Computed values

Task: estimate the DFT-HSE06 result for substitutional In on the Al site in intermetallic MgZnGaAl₂ (space group I4mm) (on 1 of 10 sublattice sites).
Answer: density of states within about 0.4 eV of the Fermi level 0.204 states/eV per atom

Q: What does TM give for substitutional S on the N site (site 3 of 3) in AlB₃N₃As (space group Pm) (on 1 of 12 sublattice sites)?
A: The density of states within about 0.4 eV of the Fermi level is 0.182 states/eV per atom.

Q: What does DFT (LDA) give for neutral Pd on the Pt site in intermetallic Sc₅PtPd₂ (space group Fmmm) (32-site supercell)?
A: The density of states within about 0.4 eV of the Fermi level is 1.200 states/eV per atom.

Q: What does rev-vdW-DF2 give for the copper cadmium tin oxide Cu₃CdSn₂O₆ (space group P4mm)?
A: The density of states within about 0.4 eV of the Fermi level is 0.294 states/eV per atom.

Task: estimate the HSEsol+SOC result for a neutral vacancy on the Ti sublattice in intermetallic TiTaCo₂Al₄ (space group Pmm2) (32-site supercell).
Answer: density of states within about 0.4 eV of the Fermi level 0.386 states/eV per atom

Task: estimate the SOGGA result for Ta2Nb4Si5 (space group C2/c).
Answer: density of states within about 0.4 eV of the Fermi level 0.509 states/eV per atom

Task: estimate the DFT-r2SCAN result for the lithium magnesium cobalt oxide Li₉MgCo₂O₃ (space group P3̄m1) (remark: doubtful: the run may have ended in a false, metastable or unconverged electronic or spin state).
Answer: density of states within about 0.4 eV of the Fermi level 0.370 states/eV per atom, spin polarisation near the Fermi level -84.37 % and energy of mixing from Li3MgO and Li3CoO in the Pm-3m structure -9.172 meV/atom

Task: estimate the DFT-r2SCAN result for L12 TiPt₃ (space group Pm3̄m).
Answer: density of states within about 0.4 eV of the Fermi level 0.644 states/eV per atom

Task: estimate the DFT-PBEsol result for a neutral vacancy on the Au sublattice in intermetallic Mg₂RhAu (space group Fm3̄m) (32-site supercell).
Answer: density of states within about 0.4 eV of the Fermi level 0.379 states/eV per atom

Q: What does r2SCAN+rVV10 give for ordered CoGa₀.₂₅Al₀.₇₅ (space group Pmmm)?
A: The density of states within about 0.4 eV of the Fermi level is 0.474 states/eV per atom.

Q: What does LAK give for WSiGe (space group Cmmm)?
A: The density of states within about 0.4 eV of the Fermi level is 0.134 states/eV per atom.

Task: estimate the DFT (LDA) result for Mg2Cu3Ge (space group P63/mmc).
Answer: density of states within about 0.4 eV of the Fermi level 0.206 states/eV per atom

Task: estimate the DFT-r2SCAN result for Ti₂PtNiCu₂Al₂ (space group P4̄m2).
Answer: density of states within about 0.4 eV of the Fermi level 0.448 states/eV per atom

Q: What does OFR2 give for substitutional Nb on the Zr site in intermetallic Ca₃ZrPd₄ (space group P4/mmm) (on 1 of 4 sublattice sites)?
A: The density of states within about 0.4 eV of the Fermi level is 0.491 states/eV per atom.

Q: What does HSE03 give for AuAgIn (space group I4mm)?
A: The density of states within about 0.4 eV of the Fermi level is 0.293 states/eV per atom.

Q: What does DFT-PBEsol give for intermetallic CrIr₃ (space group Pm3̄m)?
A: The density of states within about 0.4 eV of the Fermi level is 0.754 states/eV per atom, the spin polarisation near the Fermi level is 35.88 % and the largest spin moment on one atom is 1.632 μB.

Q: What does DFT-PBEsol give for substitutional Sc on the Ca site (16-fold site) in intermetallic Ca₃Au₂Ga₇ (space group C2/m) (on 1 of 9 sublattice sites)?
A: The density of states within about 0.4 eV of the Fermi level is 0.359 states/eV per atom.

Task: estimate the DFT-PBEsol result for a neutral N vacancy in MgY3N (space group Pm-3m) (40-atom cell).
Answer: density of states within about 0.4 eV of the Fermi level 0.932 states/eV per atom

Q: What does vdW-DF give for neutral Al on the Ti site in intermetallic ScTiAl₆ (space group P4/mmm) (64-site supercell)?
A: The density of states within about 0.4 eV of the Fermi level is 0.416 states/eV per atom.

Q: What does r2SCAN+SOC give for the niobium boride Nb₃B₂ (space group P4/mbm)?
A: The density of states within about 0.4 eV of the Fermi level is 0.291 states/eV per atom.

Task: estimate the AM05 result for the barium gallium tin antimonide BaGaSnSb₃ (space group P2₁/m).
Answer: density of states within about 0.4 eV of the Fermi level 0.239 states/eV per atom

Q: What does DFT-PBEsol give for neutral O in an interstitial position in Ga₆AlAsSb₆ (space group R3m) (42-site supercell)?
A: The density of states within about 0.4 eV of the Fermi level is 0.135 states/eV per atom.

Q: What does DFT-PBEsol give for substitutional S on the P site (site 2 of 2) in La₄P₃F (space group Cmmm) (on 1 of 12 sublattice sites)?
A: The density of states within about 0.4 eV of the Fermi level is 0.430 states/eV per atom.

Q: What does optB88-vdW give for a neutral vacancy on the Pt sublattice in intermetallic Mg₃Y₃IrPt₂ (space group P31m) (27-site supercell)?
A: The density of states within about 0.4 eV of the Fermi level is 0.709 states/eV per atom.